Computed values

When ZrMo3N4 (P-6m2) is calculated with DFT-PBEsol, the enthalpy of formation is -0.69 eV/atom.

We ran DFT-r2SCAN on Ta2NbN3 (P-6m2) (remark: doubtful: it includes the strain energy of another functional's geometry) and found that its enthalpy of formation is -1.36 eV/atom.

When Al4Sr (I4/mmm) is calculated with DFT-PBEsol, the enthalpy of formation is -0.22 eV/atom.

We ran SCAN on HfCl2 (Fm-3m) (remark: doubtful: it includes the strain energy of another functional's geometry) and found that its enthalpy of formation is -0.94 eV/atom.

When vanadium arsenide (P6_3/mmc) is calculated with DFT-r2SCAN, the enthalpy of formation is -0.54 eV/atom.

We ran MACE-MPA-0 (machine-learned potential) on Ni2CaSi2 (I4/mmm) and found that its enthalpy of formation is -0.64 eV/atom.

When PdAg3 (Pm-3m) is calculated with PET-OMAD-S (machine-learned potential), the enthalpy of formation is -0.04 eV/atom.

When CdAuSn (P63/mmc) is calculated with DFT (LDA) (remark: doubtful: it includes the strain energy of another functional's geometry), the enthalpy of formation is -0.01 eV/atom.